Simulation summary

- orthorhombic Ca3Bi4 (Fdd2, no. 43): r2SCAN shear modulus of elasticity 17 GPa, Young's modulus 44 GPa
- BaCu2Te2 (Pnma): HSE06 computed minimum direct energy gap 1.23 eV
- calcite-type AlBO3: r²SCAN+rVV10 ΔH_f -3.02 eV atom⁻¹
- orthorhombic MgSn2Sb2 (Cmc21, no. 36): r²SCAN+rVV10, with independent particles k_film(193 nm) 2.05, film refractive index at 193 nm 0.54
- defect chalcopyrite ZnAl2Te4: ensemble Monte Carlo (on r²SCAN's valleys corrected by HSE06) relative decrease in electron velocity between the peak-velocity field and twice that field 12 %, peak electron drift velocity 0.69 10⁷ cm/s, electric field to reach 90% of the maximum electron drift velocity 67 kV/cm, μ_e along the field (Monte Carlo) 150 cm²/(V s), electron ⟨E⟩ at 100 kV/cm 0.174 eV, transient electron drift velocity averaged over the initial 50 nm at 100 kV/cm 0.73 10⁷ cm/s
- tetragonal TiSb2 (I4/mcm, no. 140): the Boltzmann equation for a metal (r²SCAN, scaled by Ziman's formula, with PBEsol's spin-orbit correction) phonon-limited resistivity at 77 K from the Ziman formula (r2SCAN, including any spin-orbit correction) 8.88 μΩ cm
- rock salt CaO (Fm-3m, no. 225): r2SCAN clamped-ion dielectric permittivity ε(∞) 3.52, lowest zone-center optical phonon frequency 284 cm^-1, highest zone-centre phonon wavenumber with the longitudinal-optical (LO) correction 566 cm^-1; vs measured: electronic permittivity 3.28 (NaCl type)
- Dy4P3 (R-3m), (01-18) surface: r2SCAN surface energy γ 0.86 J/m^2
- hexagonal YInO3 (P63cm, no. 185), temperature: 300: HSE06 maximum directional lattice thermal conductivity κ_lat at T = 300 K (BTE with HSE06 force constants) 12.17 W m⁻¹ K⁻¹, mean lattice contribution to the thermal conductivity at 300 K with all elements monoisotopic (Boltzmann equation, HSE06) 11.54 W m⁻¹ K⁻¹, fractional four-phonon scattering rate Γ_4/Γ_tot of heat-carrying phonons at 300 K from the HSE06 Boltzmann transport equation (BTE) 3.2 %, Λ at κ_cum/κ_L = 0.5 (HSE06 phonon BTE, 300 K) 87.5 nm, κ_L along a at 300 K (HSE06, BTE) 11.21 W m⁻¹ K⁻¹, κ_lat along the b axis at 300 K from the phonon Boltzmann equation in HSE06 11.21 W m⁻¹ K⁻¹
- MgGa2SnN4 (I-42m): derived from AMSET without the carriers' screening of phonons (r²SCAN's bands fitted to HSE06's, with spin-orbit coupling), and from the phonons' Boltzmann equation (r²SCAN+rVV10) dimensionless figure of merit at 900 K, optimised over electron concentration, with the phonon thermal conductivity scaled from 300 K 0.021
- monoclinic Y2MnFeO6 (P21/c, no. 14): r²SCAN+U volume 11.3 A^3/atom
- cubic La3Au3Bi4 (I-43d, no. 220): r²SCAN+rVV10 volume 27.6 A^3/atom